Simulation summary

Compound & Symmetry & Theory & Remark & Result \\
\hline
monoclinic Ga$_2$Au$_3$Pd$_2$ & C2/m, #12 & r2SCAN & - & states at the Fermi level 0.29 per eV per atom \\
NdAu2In & Fm-3m & r2SCAN & - & electrons per atom (filled shells, Nd 5d) 2.4; band centre from the Fermi level (filled shells, Nd 5d) -2.85 eV; electrons per atom (filled shells, Au 5d) 9.6; band centre from the Fermi level (filled shells, Au 5d) -4.61 eV; electrons per atom (filled shells, In 5s) 1.3; band centre from the Fermi level (filled shells, In 5s) -5.62 eV \\
triclinic Mn$_2$V$_3$SbP$_6$O$_{24}$ & P1, #1 & r2SCAN+U & - & electrons per atom (filled shells, Sb 5p) 1.1; band centre from the valence band top (filled shells, Sb 5p) -8.89 eV; electrons per atom (filled shells, P 3p) 1.0; band centre from the valence band top (filled shells, P 3p) -6.87 eV; electrons per atom (filled shells, O 2p) 5.0; band centre from the valence band top (filled shells, O 2p) -4.72 eV \\
Y2Pd4AlSn & P-3m1 & r2SCAN & - & width of hyperbolic range 0.00 eV; mean interband ε2 from 800 to 2500 nm 22 \\
tetragonal AuNi$_2$Mn & P4/mmm, #123 & r2SCAN & - & shear modulus 81.3 GPa; Young's modulus 210 GPa; Poisson ratio 0.29; density 11.8 g/cm³; hydrostatic bulk modulus 170 GPa; universal anisotropy index 0.67 \\
tetragonal Zn$_{12}$La & I4/mmm, #139 & r2SCAN & - & formation energy -0.22 eV/atom \\
rhombohedral BiAu$_4$Ca$_3$ & R$\bar{3}$m, #166 & r2SCAN & metallic, and in good metals electrons carry most of the heat & bulk over shear modulus 3.14; longitudinal sound speed 2.85 km/s; transverse sound speed 1.35 km/s; mean sound speed 1.52 km/s; Debye temperature 158 K; minimum lattice thermal conductivity 0.38 W/(m K) \\
cubic Zn$_2$AgIr & Fm$\bar{3}$m, #225 & r2SCAN & - & calculated band gap with spin-orbit coupling 0.00 eV \\